Simulation summary

DFT (PBEsol) gives ordered Y2Sc0.5Al0.5N3 [C2/m, no. 12] (remark: doubtful: the cell and its end members may not have kept one structure) an energy of mixing from Y2ScN3 and Y2AlN3 in the Immm structure of 16.51 meV/atom.